Simulation summary

Compound  Symmetry  System  Theory  Surface energy [J/m²]
monoclinic FeCu4Al5  No. 12  (010) surface plane, t_film = 4.0 Å  PBEsol  1.6